Calculated properties

Crystal; Symmetry; Case; Functional; Remark; γ_surf [J m⁻²]
Zr2Pa; P-6m2; (11-22) surface; r²SCAN+rVV10; -; 1.82
MgCu2SiSeS3; Cm; (001) surface; DFT-r2SCAN; -; 0.41
RuAl15Y16O48; P-1; (120) surface; DFT-r2SCAN; -; 1.67
Sr8LaZr7O24; P-1; (20-3) surface; DFT-r2SCAN; -; 1.10
SnHgCu2Te3S; Cm; (021) surface; r²SCAN+rVV10; -; 0.45
Ca35WN12Te18; P1; (2-10) surface; r²SCAN+rVV10; -; 0.72
K2Nb3Br9; C2/m; (110) surface; r²SCAN+rVV10; -; 0.23
Na7Sr8Mn8TlH48; Imm2; (01-1) surface; DFT-r2SCAN; may be polar; 0.39
Al7Sr6O16; I-43d; (100) surface; DFT-r2SCAN; -; 1.01
chalcopyrite zinc tin arsenide; -; (101) surface; r²SCAN+rVV10; -; 0.80
L10 NiCu; P4/mmm; (101) surface; DFT-r2SCAN; -; 1.81
In3Pd2Sc3; P-62m; (20-21) surface; DFT-r2SCAN; -; 1.25